Simulation summary

formula, symmetry, case, theory, remark, ¹⁹⁷Au Fermi contact term a_iso [MHz], axial hyperfine constant b of the ¹⁹⁷Au nucleus (where A∥ = a + 2b) [MHz]
diamond cubic elemental silicon, Fd-3m, "Au-Ga pair (Au_{Si}–Ga_{Si}), charge -1, spin 1/2, about Cs symmetry, nucleus: Au with 3 Si at 2.36 to 2.39 Å and 1 Ga at 2.65 Å, part of the defect, 2.39 Å from the atom with the most spin", DD-PBE0 on HSE06 geometries, "transition-metal guests' couplings missed their lab check; the orbital term is left out, and may be large", -29.4, 17.9